Calculations on In4Ga2Se5S (Cm) with PBE+D3(BJ) yield a calculated smallest direct gap of 0.500 eV.

With GGA-PBE, we obtain for the (1 1 0) B2 iron rhodium surface (No. 221) (4.3 Å thin film) a density of states within about 0.2 eV of the Fermi level of 0.749 states/eV per atom, a spin polarisation near the Fermi level of -50.11 % and a largest spin moment on one atom of 3.287 μB.

Calculations on tungsten replacing rhenium in Re₂RuB₂ (No. 127) (x_W = 25%) with r²SCAN yield a density of states within about 0.4 eV of the Fermi level of 0.506 states/eV per atom.

With GGA-PBE, we obtain for fluorine replacing oxygen (site 1 of 2) in ordered Sn₀.₅Si₀.₅O₂ (No. 20) (1 out of 16) a net spin moment of the cell of 1 μB and a largest spin moment on one atom of 0.114 μB.

Calculations on a sheet of α-HgI2 (P42/nmc) (1 layer) with r2SCAN+D4 yield an ionization energy of 6.4 eV.

With revPBE, we obtain for a (11-20) film of Ta₂BP (with a thickness of about 8 Å, orientation given in the ordered crystal's own axes) a density of states within about 0.2 eV of the Fermi level of 0.549 states/eV per atom.

Calculations on ZrFe₆Si₆ (No. 191) with MACE-MPA-0 (machine-learned potential) (remark: not the ground state) yield an energy of formation of -0.5 eV/atom.

With GGA-PBE, we obtain for ordered Al₀.₅In₀.₅P (No. 115) an energy of mixing from AlP and InP in the F-43m structure of 15.72 meV/atom.

Calculations on the (11-20) surface of MnFeNi (P3m1) (3.6 Å film) with GGA-PBE (remark: doubtful) yield a work function of 4.4 eV.

Calculations on the (11-20) surface of InAlPSb (P3m1) (4.3 Å film) with GGA-PBE yield an ionization energy of 5.3 eV.

With GGA-PBEsol, we obtain for the (1 0 0) VNbO₄ surface (No. 119) (5.8 Å thin film) a work function of 4.0 eV.

With LDA, we obtain for a neutral platinum-on-gallium antisite in PtHg₂GaPb₂ (No. 166) (24 atoms/cell) a density of states within about 0.4 eV of the Fermi level of 0.412 states/eV per atom.